crystal	symmetry	method	remark	result
Cu$_8$SF$_6$	R$\bar{3}$	r²SCAN	doubtful: the gap is so narrow that the bands may be inverted	hole mass (harmonic mean over directions) 1.843 m_e
Zn$_6$Se$_5$S	P31m	r2SCAN+D3(BJ)	-	hole mass (harmonic mean over directions) 0.364 m_e; highest zone-centre vibration of the computed cell 307.6 cm⁻¹; energy of mixing from ZnS and ZnSe in the P63mc structure 3.128 meV/atom
Hg$_3$Zn$_4$S$_7$	I$\bar{4}$m2	TASK	-	hole mass (harmonic mean over directions) 0.376 m_e
BaOCl	C2/m	PBEsol+D3	doubtful	hole mass (harmonic mean over directions) 4.797 m_e
Cs$_2$AuH$_5$	I4mm	GGA-PBEsol	-	hole mass (harmonic mean over directions) 1.263 m_e; shear modulus (Hill average) 5.08 GPa; Young's modulus (Hill average) 13.33 GPa; elastic constant C11 17.93 GPa; elastic constant C12 7.96 GPa
Cu$_2$InGaO$_4$	Pmma	r²SCAN	doubtful	hole mass (harmonic mean over directions) 2.983 m_e
Cu$_3$VSSe$_3$	R3m	r2SCAN+rVV10	-	hole mass (harmonic mean over directions) 0.572 m_e
BiI<sub>6</sub>InK<sub>2</sub>	R3	GGA-PBEsol	-	hole mass (harmonic mean over directions) 0.163 m_e; shear modulus (Hill average) 4.20 GPa; Young's modulus (Hill average) 11.42 GPa; elastic constant C11 19.95 GPa; elastic constant C12 12.31 GPa; elastic constant C13 11.51 GPa
Sc$_3$In$_3$AlGaN$_8$	P2/m	GGA-PBEsol	doubtful	hole mass (harmonic mean over directions) 0.543 m_e
HfS$_2$Cl$_2$	P$\bar{1}$	rVV10	-	hole mass (harmonic mean over directions) 2.099 m_e; shear modulus (Hill average) 15.10 GPa; Young's modulus (Hill average) 38.50 GPa; highest zone-centre vibration of the computed cell 513.2 cm⁻¹; Poisson's ratio (Hill average) 0.275
NaGaP$_2$Se$_3$S$_3$	P1	rVV10	-	hole mass (harmonic mean over directions) 1.128 m_e; shear modulus (Hill average) 13.62 GPa; Young's modulus (Hill average) 34.84 GPa; Poisson's ratio (Hill average) 0.279
ZnInGaSe$_4$	I$\bar{4}$	r2SCAN+D3(BJ)-ATM	-	hole mass (harmonic mean over directions) 0.325 m_e; highest zone-centre vibration of the computed cell 262.3 cm⁻¹; energy of mixing from ZnIn2Se4 and ZnGa2Se4 in the I-42m structure -1.756 meV/atom